When Ga-site Mg in Ga5P3Se3 in Pmm2 (at (x, y, z) = (0, 0.34, 0.01), Wyckoff 2g) is calculated with r²SCAN with HSE06 band edges (remark: further charges may be stable), the number of unpaired electrons in the 0 charge state is 1 and the number of unpaired electrons in the -1 charge state is 0.00.